Relaxed structures from a DFT study of a Si vacancy near the interface of HfO2 on Si(001)

They can include metastable forms and reference structures, such as a clean host or a free molecule. Learned potentials proposed many of the starting structures, and made any amorphous part.

A periodic cell (H4Hf39O90Si103), relaxed in r2SCAN:
236
Lattice="10.8885 0 0 0 10.8885 0 -0.3885 -0.5417 31.6355" pbc="T T T"
Si 8.108 8.654 0.249
O 1.077 9.193 0.18
O 1.242 4.189 0.333
Si 10.631 10.15 0.311
Si 5.622 10.793 0.52
Si 2.349 2.989 0.554
Si 10.878 5.196 0.685
Si 2.31 8.226 0.682
Si 7.539 3.16 0.814
Si 5.971 5.022 0.752
Si 1.049 1.162 1.651
Si 6.962 6.938 1.83
Si 3.982 9.528 1.758
Si 4.029 4.055 1.903
Si 6.783 1.286 2.013
Si 9.364 4.027 1.999
Si 1.076 6.81 2.035
Si 2.569 0.001 3.109
Si 5.364 8.142 3.13
Si 10.753 2.567 3.191
Si 5.317 2.66 3.336
Si 2.607 5.421 3.277
Si 8.126 5.523 3.32
Si 8.217 10.728 3.318
Si 10.607 8.29 3.354
Si 3.897 1.306 4.596
Si 1.232 3.992 4.55
Si 6.697 4.104 4.599
Si 3.994 6.807 4.564
Si 1.253 9.548 4.579
Si 6.683 9.48 4.572
Si 9.436 1.296 4.655
Si 9.431 6.826 4.726
Si 5.305 -0.04 5.928
Si 8.044 2.705 5.949
Si 2.612 8.149 5.925
Si 10.8 -0.026 6.01
Si 2.576 2.683 5.968
Si 5.316 5.435 5.964
Si 10.813 5.385 5.96
Si 8.001 8.153 6.01
Si 6.665 1.332 7.296
Si 3.948 4.057 7.315
Si 9.414 4.055 7.307
Si 1.267 6.769 7.312
Si 6.662 6.785 7.344
Si 3.959 9.495 7.305
Si 9.396 9.504 7.34
Si 1.237 1.345 7.354
Si 2.603 -0.032 8.66
Si 8.024 -0.022 8.688
Si 5.311 2.688 8.674
Si 10.756 2.706 8.686
Si 2.602 5.413 8.703
Si 8.051 5.421 8.651
Si 5.294 8.136 8.684
Si 10.757 8.119 8.672
Si 3.93 1.322 10.034
Si 9.393 1.352 10.034
Si 6.692 4.075 10
Si 9.396 6.755 10.043
Si 1.245 9.495 10.008
Si 6.642 9.496 10.045
Si 1.22 4.051 10.062
Si 3.966 6.774 10.063
Si -0.104 -0.014 11.353
Si 5.263 -0.036 11.404
Si 2.576 2.673 11.415
Si 8.046 2.744 11.368
Si -0.135 5.41 11.429
Si 5.336 5.392 11.397
Si 2.588 8.145 11.387
Si 7.982 8.088 11.378
Si 6.608 1.427 12.649
Si 9.382 9.494 12.605
Si 3.965 4.031 12.744
Si 1.267 6.77 12.748
Si 1.218 1.32 12.806
Si 9.391 4.058 12.81
Si 6.653 6.726 12.82
Si 3.908 9.483 12.803
Si 8.009 0.04 13.824
Si 10.711 8.147 13.975
Si 2.668 5.409 14.112
Si 2.564 -0.035 14.204
Si -0.105 2.72 14.181
Si 5.294 2.692 14.151
Si 8.018 5.363 14.22
Si 5.24 8.078 14.152
Si 6.698 9.59 15.16
Si 9.255 1.32 15.312
Si 9.485 6.763 15.421
Si 1.141 9.418 15.443
Si 1.327 4.088 15.527
Si 3.978 1.302 15.576
Si 6.614 4.018 15.624
Si 3.94 6.723 15.651
Si 8.122 8.333 16.438
Si 10.339 10.596 16.555
Si 0.353 5.864 16.723
Si 1.998 7.615 16.67
Si 5.563 -0.021 16.755
Si 7.697 2.285 16.804
Si 2.921 2.957 16.901
Si 5.151 5.197 17.109
O 9.19 9.479 17.198
O 6.651 1.096 17.34
O 6.985 7.641 17.332
O 4.037 4.015 17.583
O 10.583 0.433 18.015
H 8.396 2.826 17.994
O 5 9.883 17.961
H 2.166 8.046 18.075
O -0.009 5.416 18.232
O 2.36 2.321 18.301
O 5.735 5.756 18.536
Hf 5.958 7.997 19.024
Hf 9.216 10.232 19.288
O 7.695 8.995 19.399
Hf 0.979 1.396 19.453
O 1.651 10.287 19.526
O 3.888 7.875 19.564
Hf 3.653 9.987 19.689
O 10.559 2.838 19.774
O 8.561 6.156 19.826
O 8.075 0.898 19.865
O 4.315 1.047 19.929
O 5.954 3.013 20.006
Hf 10.093 4.858 19.958
Hf 3.926 3.159 20.184
O 10.097 8.739 20.275
Hf 6.805 4.954 20.422
O 2.457 4.543 20.472
O 8.482 3.778 20.64
O 5.456 9.706 20.612
O 6.5 7.131 20.738
O 10.47 0.373 20.772
Hf 6.237 0.866 20.758
O 4.79 5.054 21.034
O 2.068 1.956 21.064
Hf 3.308 6.601 21.116
Hf 8.37 7.844 21.148
Hf 9.188 2.01 21.364
O 0.326 5.274 21.53
Hf 0.834 9.57 21.456
O 1.493 7.639 21.561
O 2.923 10.067 21.622
O 7.569 9.928 21.875
O 7.284 1.944 22.151
O 4.034 2.872 22.227
Hf 1.639 3.801 22.27
O 4.388 7.656 22.308
O 9.107 6.344 22.394
O -0.244 2.822 22.545
O 6.871 4.96 22.47
O 5.227 0.466 22.628
Hf 3.188 0.874 22.717
Hf 5.662 9.099 22.736
O 10.138 8.73 22.812
O 3.012 5.419 22.922
Hf 0.13 6.757 22.983
Hf 5.001 4.523 23.21
O 7.39 7.977 23.229
O 1.03 -0.281 23.264
O 9.198 0.777 23.367
O 2.014 2.245 23.667
Hf 8.593 9.765 23.681
O 0.831 5.033 24.041
Hf 7.792 6.02 23.995
Hf 0.184 1.473 24.076
Hf 6.76 1.507 24.061
O 1.611 7.709 24.324
O 6.035 3.282 24.371
O 6.628 10.37 24.45
O 3.281 -0.252 24.462
O 5.675 6.004 24.495
O 4.932 8.582 24.731
O 9.893 6.657 24.809
Hf 2.592 5.963 24.933
O 3.637 4.207 25.091
O 8.512 4.434 25.17
Hf 1.628 9.576 25.204
O 0.209 2.856 25.524
O 5.085 1.379 25.553
O 7.98 1.538 25.719
Hf 10.467 4.797 25.746
O 8.844 9.621 25.656
O 0.72 0.402 25.785
O 7.597 7.028 25.845
Hf 4.797 10.295 25.837
Hf 5.619 7.257 26.1
Hf 4.311 2.979 26.454
O 1.367 5.612 26.517
O 3.61 6.797 26.499
Hf 9.366 7.768 26.533
O 0.32 8.699 26.687
O 3.056 9.448 26.715
Hf 7.73 3.326 26.799
O 5.862 4.217 26.879
O 6.18 9.202 27.022
Hf 7.985 -0.091 27.244
Hf 0.429 1.839 27.348
O 9.716 3.39 27.328
O 2.435 2.708 27.369
O 9.86 5.999 27.489
O 9.793 0.496 27.827
O 4.446 0.364 27.913
O 7.08 1.754 27.964
Hf 2.224 6.605 28.095
O 6 6.781 28.146
O 8.848 8.909 28.144
O 1.397 0.211 28.532
Hf -0.11 9.707 28.621
O 7.774 4.375 28.698
Hf 3.072 9.903 28.658
O 4.675 2.976 28.757
O 3.592 5.298 28.753
Hf 5.784 4.91 28.871
O 1.63 8.427 28.939
Hf 9.987 4.617 29.015
O 6.959 -0.385 29.094
O 0.438 2.956 29.102
Hf 2.414 3.602 29.199
O 1.106 5.337 29.174
Hf 6.412 8.546 29.158
Hf 5.623 1.193 29.253
O 4.459 8.709 29.428
O 7.662 7.484 30.388
O 10.087 10.119 30.424
O 2.69 2.363 30.735
O 5.462 4.837 30.811
O 4.777 0.268 30.866
O 9.757 5.065 30.939
H 7.376 2.266 30.98
H 2.509 6.968 31.149
O 6.402 9.178 31.619

A periodic cell (H4Hf39O90Si103), relaxed in r2SCAN:
236
Lattice="10.8885 0 0 0 10.8885 0 -0.3885 -0.5417 31.6355" pbc="T T T"
O 1.678 9.339 0.087
O 1.172 4.107 0.271
Si 5.198 10.814 0.428
Si 2.4 3.051 0.529
Si -0.007 5.192 0.634
Si 7.541 8.744 0.638
Si 0.361 10.187 0.557
Si 7.452 3.226 0.695
Si 5.871 5.054 0.71
Si 2.641 8.134 0.674
Si 1.244 1.257 1.684
Si 6.484 1.39 1.77
Si 9.313 4.038 1.903
Si 3.989 4.136 1.881
Si 1.222 6.759 1.884
Si 6.737 6.872 1.925
Si 3.965 9.515 1.97
Si 10.792 8.425 2.849
Si 7.899 10.638 2.753
Si 10.701 2.557 3.1
Si 2.588 0.045 3.216
Si 2.588 5.428 3.236
Si 5.244 2.723 3.251
Si 8.109 5.528 3.275
Si 5.295 8.113 3.287
Si 9.289 1.129 4.317
Si 9.502 7.008 4.414
Si 1.179 4.003 4.474
Si 6.676 4.096 4.537
Si 1.207 9.518 4.488
Si 6.679 9.546 4.487
Si 3.917 1.378 4.607
Si 3.908 6.768 4.613
Si 10.683 -0.054 5.827
Si 8.032 2.615 5.771
Si 10.768 5.494 5.782
Si 8.053 8.202 5.844
Si 5.315 -0.01 5.882
Si 2.529 2.722 5.922
Si 5.298 5.411 5.931
Si 2.542 8.162 5.896
Si 9.386 4.065 7.111
Si 1.15 1.331 7.209
Si 6.669 1.346 7.244
Si 6.686 6.819 7.209
Si 3.934 9.514 7.226
Si 3.916 4.063 7.288
Si 1.211 6.776 7.259
Si 9.372 9.513 7.271
Si 8.033 5.411 8.524
Si 2.548 -0.018 8.558
Si 8.009 -0.016 8.632
Si 5.293 2.689 8.62
Si 10.721 2.736 8.555
Si 2.568 5.432 8.649
Si 5.294 8.149 8.583
Si 10.724 8.132 8.618
Si 6.675 4.094 9.926
Si 1.224 9.507 9.946
Si 3.891 1.32 9.959
Si 9.379 1.382 9.952
Si 1.188 4.048 9.985
Si 9.364 6.741 9.961
Si 3.959 6.795 9.986
Si 6.619 9.501 9.981
Si -0.121 0.01 11.288
Si 5.232 -0.033 11.342
Si 8.027 2.759 11.305
Si 5.318 5.407 11.335
Si 7.958 8.082 11.311
Si 2.58 8.161 11.326
Si 2.55 2.678 11.351
Si 10.73 5.411 11.364
Si 9.363 9.5 12.54
Si 6.59 1.432 12.593
Si 3.945 4.037 12.687
Si 1.252 6.775 12.687
Si 1.203 1.329 12.761
Si 9.373 4.064 12.764
Si 6.634 6.734 12.773
Si 3.891 9.491 12.763
Si 7.991 0.04 13.78
Si 10.697 8.156 13.924
Si -0.121 2.727 14.143
Si 5.276 2.698 14.107
Si 2.651 5.414 14.066
Si 5.228 8.085 14.116
Si 2.547 -0.027 14.17
Si 8.002 5.374 14.18
Si 6.685 9.594 15.139
Si 9.246 1.314 15.279
Si 9.475 6.775 15.387
Si 1.121 9.423 15.411
Si 1.316 4.095 15.498
Si 3.966 1.306 15.55
Si 6.598 4.027 15.589
Si 3.929 6.722 15.616
Si 8.117 8.345 16.425
Si 1.99 7.62 16.64
Si 10.329 10.603 16.556
Si 5.554 -0.017 16.745
Si 0.338 5.867 16.706
Si 7.686 2.291 16.764
Si 2.91 2.962 16.884
Si 5.144 5.204 17.099
O 9.18 9.487 17.199
O 6.642 1.107 17.313
O 6.989 7.656 17.333
O 4.028 4.021 17.558
O 10.59 0.426 18.022
H 8.389 2.834 17.954
H 2.187 8.056 18.042
O 5.008 9.896 17.97
O -0.027 5.419 18.218
O 2.335 2.321 18.276
O 5.728 5.76 18.532
Hf 5.973 8 19.035
Hf 9.227 10.231 19.312
O 7.711 8.986 19.419
Hf 0.996 1.401 19.469
O 3.906 7.893 19.599
O 1.67 10.298 19.558
Hf 3.675 10.004 19.719
O 10.572 2.842 19.8
O 8.076 0.895 19.89
O 4.327 1.068 19.941
O 8.576 6.156 19.869
Hf 10.112 4.864 19.971
O 5.968 3.022 20.052
Hf 3.938 3.174 20.244
O 10.105 8.749 20.326
O 2.474 4.564 20.51
Hf 6.823 4.962 20.463
O 5.482 9.733 20.645
O 8.501 3.782 20.668
O 10.479 0.383 20.789
Hf 6.241 0.893 20.785
O 6.508 7.131 20.753
O 2.084 1.977 21.085
O 4.809 5.066 21.08
Hf 3.338 6.628 21.166
Hf 8.371 7.859 21.19
Hf 9.205 2.013 21.39
Hf 0.852 9.588 21.5
O 0.329 5.286 21.559
O 1.518 7.653 21.618
O 2.945 10.079 21.652
O 7.617 9.899 21.909
O 7.303 1.941 22.192
O 4.048 2.882 22.274
Hf 1.647 3.819 22.304
O 9.127 6.367 22.446
O 4.416 7.68 22.364
O 6.893 4.963 22.516
O -0.237 2.828 22.581
O 5.233 0.473 22.671
Hf 3.181 0.867 22.778
Hf 5.694 9.128 22.784
O 10.184 8.749 22.881
O 3.033 5.439 22.962
Hf 0.147 6.774 23.028
O 1.067 -0.224 23.274
Hf 5.021 4.534 23.26
O 7.405 7.973 23.273
O 9.211 0.774 23.417
O 2.025 2.269 23.705
Hf 8.617 9.761 23.748
Hf 7.82 6.025 24.044
Hf 0.196 1.485 24.114
Hf 6.776 1.487 24.099
O 0.854 5.045 24.079
O 6.031 3.264 24.425
O 1.62 7.733 24.404
O 3.27 -0.261 24.529
O 6.674 10.357 24.452
O 5.707 6.012 24.557
O 4.967 8.599 24.809
O 9.921 6.664 24.872
Hf 2.622 5.991 24.974
O 3.656 4.224 25.12
O 8.537 4.424 25.228
Hf 1.638 9.573 25.33
O 5.098 1.349 25.584
O 0.245 2.848 25.584
O 8.87 9.612 25.741
O 0.667 0.378 25.832
O 7.995 1.497 25.781
Hf 10.504 4.79 25.784
O 7.633 7.043 25.878
Hf 4.758 10.289 25.939
Hf 5.671 7.285 26.162
Hf 4.344 2.977 26.451
O 3.663 6.818 26.53
O 1.401 5.645 26.556
Hf 9.388 7.764 26.615
Hf 7.754 3.287 26.835
O 0.317 8.7 26.844
O 3.032 9.484 26.824
O 5.896 4.209 26.901
O 6.25 9.257 27.081
Hf 7.967 -0.134 27.319
Hf 0.424 1.779 27.413
O 2.469 2.66 27.372
O 9.726 3.331 27.376
O 9.877 5.963 27.522
O 4.438 0.35 27.953
O 9.774 0.442 27.986
O 7.003 1.702 27.985
Hf 2.294 6.651 28.132
O 6.199 6.779 28.219
O 8.811 8.857 28.272
O 1.357 0.167 28.655
O 7.799 4.318 28.737
O 3.65 5.295 28.715
O 4.695 2.974 28.785
Hf -0.118 9.657 28.814
Hf 5.834 4.912 28.872
Hf 3.116 9.904 28.877
Hf 10.048 4.591 29.026
O 1.657 8.417 29.042
O 0.495 2.952 29.118
Hf 2.47 3.618 29.164
O 1.166 5.346 29.191
O 6.914 -0.383 29.254
Hf 5.574 1.186 29.292
O 4.472 8.518 29.258
Hf 6.483 8.528 29.304
O 4.251 0.005 30.627
O 2.774 2.431 30.734
H 7.264 2.375 30.845
O 5.425 4.969 30.796
O 7.722 7.774 30.818
O 10.149 9.851 30.753
O 9.751 5.101 30.91
H 3.002 6.95 31.192
O 5.898 9.102 31.578

A periodic cell (H4Hf39O90Si103, charge +1, net moment 1 μB), relaxed in r2SCAN:
236
Lattice="10.8885 0 0 0 10.8885 0 -0.3885 -0.5417 31.6355" pbc="T T T"
O 1.633 9.49 0.08
Si 7.7 8.262 0.217
Si 0.585 10.683 0.226
O 1.295 4.255 0.329
Si 5.643 10.767 0.527
Si 2.457 3.121 0.56
Si 5.932 4.897 0.729
Si 0.026 5.257 0.659
Si 2.578 8.262 0.703
Si 7.6 3.136 0.783
Si 1.34 1.372 1.807
Si 6.783 6.761 1.892
Si 1.113 6.926 1.944
Si 4.116 9.538 1.893
Si 6.864 1.257 1.978
Si 4.072 4.076 1.958
Si 9.406 4.059 1.968
Si 2.694 0.003 3.214
Si 10.772 2.633 3.225
Si 2.625 5.506 3.247
Si 5.407 8.118 3.247
Si 5.391 2.635 3.326
Si 8.155 5.506 3.324
Si 10.624 8.389 3.271
Si 8.305 10.704 3.272
Si 1.286 4.053 4.545
Si 9.477 1.286 4.648
Si 6.739 4.092 4.608
Si 3.997 6.814 4.622
Si 6.781 9.483 4.59
Si 1.271 9.565 4.592
Si 3.995 1.337 4.655
Si 9.476 6.878 4.663
Si -0.048 5.433 5.937
Si -0.05 -0.007 6.028
Si 5.385 -0.042 5.952
Si 2.624 2.723 5.97
Si 8.085 2.699 5.954
Si 5.349 5.428 5.974
Si 2.621 8.167 5.956
Si 8.073 8.159 6.024
Si 6.719 1.336 7.323
Si 3.987 4.072 7.34
Si 9.452 4.077 7.288
Si 1.283 6.786 7.332
Si 6.703 6.793 7.337
Si 3.998 9.508 7.31
Si 1.28 1.376 7.351
Si 9.442 9.518 7.362
Si 8.082 5.426 8.649
Si 2.64 -0.011 8.659
Si 8.064 -0.018 8.712
Si -0.099 2.73 8.68
Si 5.345 2.692 8.688
Si 2.628 5.427 8.714
Si -0.102 8.132 8.699
Si 5.328 8.14 8.683
Si 3.958 1.332 10.046
Si 9.429 1.372 10.036
Si 6.722 4.086 10.005
Si 1.28 9.514 10.013
Si 1.245 4.064 10.07
Si 3.995 6.788 10.067
Si 9.416 6.762 10.052
Si 6.666 9.501 10.053
Si -0.076 0.002 11.355
Si 5.283 -0.033 11.412
Si 2.597 2.682 11.422
Si 8.071 2.752 11.373
Si -0.116 5.418 11.436
Si 5.358 5.4 11.4
Si 7.999 8.09 11.387
Si 2.614 8.158 11.392
Si 9.401 9.506 12.6
Si 6.626 1.436 12.651
Si 3.984 4.042 12.748
Si 1.285 6.783 12.75
Si 1.238 1.33 12.814
Si 9.408 4.065 12.817
Si 6.667 6.732 12.828
Si 3.925 9.491 12.813
Si 8.021 0.044 13.823
Si -0.166 8.158 13.973
Si 2.68 5.417 14.113
Si 2.575 -0.029 14.212
Si -0.094 2.724 14.186
Si 5.306 2.698 14.155
Si 8.027 5.365 14.225
Si 5.251 8.08 14.158
Si 6.703 9.598 15.16
Si 9.26 1.325 15.312
Si 9.49 6.774 15.415
Si 1.146 9.426 15.448
Si 1.334 4.098 15.526
Si 3.984 1.311 15.582
Si 6.621 4.022 15.632
Si 3.945 6.728 15.656
Si 8.118 8.333 16.438
Si 10.333 10.596 16.556
Si 0.353 5.873 16.717
Si 2 7.621 16.671
Si 5.564 -0.017 16.757
Si 7.701 2.285 16.807
Si 2.918 2.964 16.903
Si 5.15 5.199 17.112
O 9.185 9.478 17.2
O 6.655 1.095 17.342
O 6.979 7.642 17.329
O 4.035 4.017 17.595
O 10.561 0.439 18.016
H 8.402 2.823 17.998
O 4.992 9.885 17.96
H 2.161 8.051 18.076
O -0.026 5.424 18.222
O 2.348 2.333 18.305
O 5.73 5.761 18.539
Hf 5.944 8 19.02
Hf 9.192 10.234 19.287
Hf 0.954 1.397 19.443
O 7.676 8.993 19.401
O 1.626 10.287 19.522
O 3.87 7.877 19.558
Hf 3.629 9.985 19.683
O 10.536 2.84 19.771
O 8.533 6.162 19.828
O 8.041 0.893 19.869
O 4.275 1.05 19.924
Hf 10.064 4.862 19.939
O 5.922 3.009 20.002
Hf 3.889 3.164 20.154
O 10.074 8.74 20.275
Hf 6.777 4.96 20.417
O 2.421 4.545 20.457
O 8.45 3.776 20.615
O 5.434 9.719 20.608
Hf 6.197 0.894 20.749
O 6.474 7.143 20.749
O 10.442 0.378 20.771
O 4.757 5.055 21.019
O 2.033 1.958 21.058
Hf 3.273 6.599 21.101
Hf 8.347 7.85 21.157
Hf 9.155 2.016 21.349
Hf 0.804 9.568 21.446
O 0.287 5.273 21.52
O 1.458 7.636 21.559
O 2.893 10.069 21.619
O 7.559 9.898 21.884
O 7.258 1.949 22.149
O 4.001 2.87 22.205
Hf 1.599 3.796 22.249
O 4.352 7.65 22.295
O 9.068 6.333 22.401
O 10.602 2.818 22.544
O 6.838 4.939 22.465
O 5.202 0.473 22.625
Hf 3.165 0.884 22.697
Hf 5.637 9.086 22.71
O 10.096 8.719 22.815
O 2.971 5.41 22.906
Hf 0.09 6.753 22.975
Hf 4.96 4.506 23.188
O 0.98 -0.293 23.265
O 7.354 7.961 23.252
O 9.145 0.772 23.399
O 1.978 2.242 23.653
Hf 8.555 9.75 23.7
O 0.786 5.026 24.032
Hf 7.753 5.999 23.99
Hf 0.148 1.471 24.065
Hf 6.743 1.496 24.057
O 1.56 7.704 24.323
O 5.975 3.257 24.367
O 6.586 10.363 24.442
O 3.232 -0.236 24.455
O 5.636 5.987 24.472
O 4.881 8.581 24.698
O 9.855 6.65 24.821
Hf 2.545 5.951 24.909
O 3.601 4.207 25.076
O 8.474 4.41 25.181
Hf 1.579 9.58 25.167
O 0.174 2.844 25.52
O 5.069 1.362 25.576
Hf 10.433 4.782 25.737
O 8.762 9.589 25.694
O 0.668 0.395 25.784
O 7.93 1.511 25.754
Hf 4.757 10.283 25.808
O 7.55 6.994 25.854
Hf 5.564 7.243 26.054
Hf 4.291 2.98 26.428
O 1.333 5.59 26.509
O 3.561 6.794 26.468
Hf 9.304 7.737 26.538
O 0.247 8.727 26.69
O 3.003 9.431 26.68
Hf 7.705 3.301 26.816
O 5.848 4.197 26.888
O 6.118 9.18 27.015
Hf 7.933 -0.11 27.272
Hf 0.39 1.82 27.342
O 2.404 2.677 27.346
O 9.694 3.361 27.337
O 9.836 5.976 27.492
O 4.399 0.328 27.927
O 9.751 0.458 27.857
O 7.062 1.733 28.014
Hf 2.205 6.581 28.071
O 5.897 6.759 28.078
O 8.834 8.856 28.213
O 1.341 0.18 28.547
Hf -0.159 9.653 28.594
Hf 3 9.881 28.604
O 4.642 2.954 28.73
O 7.756 4.363 28.705
O 3.576 5.276 28.723
Hf 5.778 4.913 28.873
O 1.56 8.386 28.911
Hf 9.981 4.595 29.007
O 6.891 -0.439 29.102
O 0.429 2.929 29.107
Hf 6.267 8.502 29.124
Hf 2.413 3.584 29.164
O 1.097 5.311 29.167
Hf 5.572 1.172 29.252
O 4.337 8.652 29.407
O 7.266 7.157 30.334
O 10.205 10.165 30.561
O 2.726 2.376 30.735
O 5.377 4.736 30.807
O 4.77 0.253 30.902
O 9.756 5.086 30.928
H 7.463 2.25 30.958
H 2.79 6.967 31.204
O 6.259 9.032 31.561

A periodic cell (H4Hf39O90Si103, charge +1, net moment 1 μB), relaxed in r2SCAN:
236
Lattice="10.8885 0 0 0 10.8885 0 -0.3885 -0.5417 31.6355" pbc="T T T"
O 1.369 9.341 0.153
Si 0.511 10.679 0.238
O 1.154 4.139 0.303
Si 5.198 10.814 0.414
Si 2.421 3.139 0.542
Si 10.825 5.189 0.643
Si 7.542 8.708 0.602
Si 7.425 3.193 0.716
Si 5.882 5.052 0.715
Si 2.429 8.187 0.716
Si 1.292 1.371 1.785
Si 6.482 1.352 1.805
Si 9.271 4.026 1.919
Si 3.996 4.162 1.923
Si 6.737 6.865 1.944
Si 3.898 9.511 1.918
Si 1.096 6.756 1.954
Si 7.943 10.616 2.805
Si 2.546 -0.015 3.246
Si 10.648 2.581 3.159
Si 5.21 2.679 3.279
Si 2.544 5.43 3.269
Si 8.059 5.481 3.317
Si 5.242 8.105 3.257
Si 10.695 8.145 3.295
Si 9.27 1.117 4.377
Si 1.164 3.983 4.526
Si 6.66 9.5 4.489
Si 3.883 1.328 4.637
Si 6.628 4.055 4.574
Si 3.88 6.768 4.631
Si 1.174 9.505 4.597
Si 9.394 6.801 4.678
Si 8 2.591 5.82
Si 5.301 -0.055 5.904
Si 10.648 -0.06 5.905
Si 10.752 5.365 5.942
Si 7.969 8.159 5.936
Si 2.508 2.681 5.958
Si 5.259 5.391 5.957
Si 2.535 8.134 5.965
Si 9.35 3.977 7.223
Si 1.13 1.31 7.27
Si 6.639 1.31 7.276
Si 3.888 4.036 7.318
Si 1.194 6.744 7.322
Si 6.624 6.777 7.283
Si 3.929 9.486 7.279
Si 9.332 9.48 7.319
Si 2.535 -0.044 8.599
Si 5.27 2.664 8.65
Si 10.699 2.677 8.643
Si 8.004 5.379 8.578
Si 7.98 -0.043 8.677
Si 2.552 5.399 8.7
Si 5.26 8.116 8.652
Si 10.697 8.106 8.662
Si 3.873 1.299 9.995
Si 9.354 1.331 10.016
Si 1.168 4.021 10.035
Si 6.651 4.061 9.968
Si 9.342 6.715 10.003
Si 3.931 6.762 10.043
Si 1.206 9.48 9.981
Si 6.598 9.474 10.027
Si -0.134 -0.027 11.335
Si 8.01 2.734 11.345
Si 5.214 -0.054 11.376
Si 2.537 2.655 11.39
Si 5.303 5.379 11.377
Si 10.712 5.39 11.402
Si 2.557 8.136 11.367
Si 7.943 8.058 11.351
Si 6.572 1.41 12.623
Si 9.352 9.468 12.578
Si 3.932 4.013 12.723
Si 1.234 6.753 12.723
Si 1.19 1.304 12.793
Si 9.358 4.042 12.796
Si 6.62 6.71 12.807
Si 3.876 9.47 12.792
Si 7.982 0.023 13.799
Si 10.687 8.133 13.959
Si 5.268 2.681 14.136
Si 2.643 5.397 14.093
Si 5.217 8.068 14.142
Si 2.54 -0.044 14.197
Si -0.129 2.71 14.168
Si 7.993 5.355 14.209
Si 6.68 9.579 15.153
Si 9.234 1.301 15.295
Si 9.466 6.753 15.414
Si 1.118 9.405 15.433
Si 1.309 4.078 15.518
Si 3.96 1.292 15.571
Si 6.592 4.009 15.612
Si 3.92 6.708 15.639
Si 8.115 8.334 16.437
Si 10.327 10.592 16.558
Si 0.336 5.854 16.718
Si 1.983 7.605 16.662
Si 5.554 -0.026 16.752
Si 7.683 2.277 16.788
Si 2.913 2.955 16.897
Si 5.144 5.195 17.112
O 9.18 9.478 17.204
O 6.639 1.093 17.335
O 6.982 7.646 17.339
O 4.031 4.01 17.584
O 10.588 0.427 18.019
H 8.39 2.82 17.974
O 5.005 9.883 17.97
H 2.168 8.034 18.067
O -0.019 5.41 18.231
O 2.351 2.322 18.297
O 5.733 5.754 18.54
Hf 5.972 8.004 19.035
Hf 9.226 10.233 19.306
O 7.711 8.99 19.414
Hf 0.989 1.399 19.463
O 1.668 10.296 19.543
O 3.905 7.893 19.587
Hf 3.673 10.003 19.704
O 10.571 2.843 19.794
O 8.085 0.903 19.886
O 4.325 1.067 19.938
O 8.574 6.16 19.853
O 5.969 3.022 20.027
Hf 10.11 4.865 19.973
Hf 3.937 3.176 20.198
O 10.111 8.748 20.307
Hf 6.823 4.964 20.44
O 2.479 4.567 20.492
O 5.483 9.733 20.63
O 8.498 3.785 20.658
O 10.485 0.382 20.788
Hf 6.245 0.903 20.768
O 6.511 7.136 20.754
O 2.088 1.979 21.072
O 4.813 5.07 21.061
Hf 3.339 6.626 21.142
Hf 8.38 7.855 21.171
Hf 9.208 2.019 21.38
Hf 0.856 9.586 21.476
O 0.343 5.287 21.55
O 1.519 7.654 21.59
O 2.945 10.082 21.635
O 7.617 9.908 21.896
O 7.304 1.957 22.179
O 4.059 2.888 22.244
Hf 1.662 3.82 22.285
O 4.412 7.683 22.346
O 9.136 6.359 22.425
O 6.896 4.956 22.5
O 5.251 0.481 22.646
O -0.222 2.834 22.564
Hf 3.207 0.884 22.731
Hf 5.698 9.123 22.755
O 3.04 5.445 22.941
O 10.183 8.748 22.855
Hf 0.158 6.778 23.002
Hf 5.019 4.538 23.229
O 1.072 -0.246 23.276
O 7.415 7.976 23.258
O 9.221 0.783 23.398
O 2.045 2.262 23.684
Hf 8.623 9.77 23.716
Hf 7.822 6.024 24.014
Hf 0.211 1.489 24.086
Hf 6.776 1.502 24.081
O 0.869 5.059 24.066
O 6.015 3.276 24.434
O 1.642 7.742 24.364
O 6.672 10.371 24.448
O 3.32 -0.27 24.474
O 5.715 6.012 24.535
O 4.992 8.585 24.788
Hf 2.631 6.009 24.949
O 9.937 6.679 24.85
O 3.66 4.241 25.085
O 8.554 4.437 25.206
Hf 1.683 9.603 25.241
O 0.255 2.87 25.542
O 5.104 1.351 25.552
O 8.871 9.621 25.711
O 0.737 0.408 25.803
O 7.998 1.522 25.759
Hf 10.521 4.815 25.761
O 7.646 7.035 25.862
Hf 4.805 10.287 25.892
Hf 5.682 7.27 26.139
Hf 4.385 3.005 26.393
O 1.415 5.668 26.546
O 3.677 6.822 26.517
Hf 9.389 7.77 26.572
Hf 7.785 3.309 26.816
O 0.342 8.723 26.769
O 3.071 9.491 26.776
O 5.922 4.229 26.896
O 6.273 9.246 27.073
Hf 7.995 -0.112 27.287
O 2.512 2.711 27.337
Hf 0.478 1.836 27.355
O 9.761 3.377 27.351
O 9.896 5.996 27.512
O 4.496 0.365 27.916
O 9.821 0.493 27.86
O 7.049 1.724 27.979
Hf 2.316 6.673 28.114
O 6.215 6.78 28.207
O 8.88 8.902 28.234
O 1.435 0.22 28.557
Hf -0.048 9.713 28.613
O 7.823 4.33 28.732
O 3.673 5.327 28.715
O 4.721 2.989 28.793
Hf 3.161 9.933 28.797
Hf 5.861 4.914 28.872
Hf 10.077 4.617 29.008
O 1.676 8.47 29.021
O 0.531 2.979 29.09
Hf 2.506 3.643 29.14
O 6.947 -0.379 29.232
O 1.19 5.373 29.186
Hf 5.617 1.201 29.267
O 4.484 8.529 29.25
Hf 6.48 8.54 29.254
O 10.221 10.284 30.531
O 4.289 0.029 30.614
O 2.773 2.479 30.75
O 5.432 4.969 30.805
O 7.731 7.781 30.781
H 7.267 2.343 30.871
O 9.738 5.097 30.903
H 2.698 6.983 31.194
O 5.896 9.087 31.601
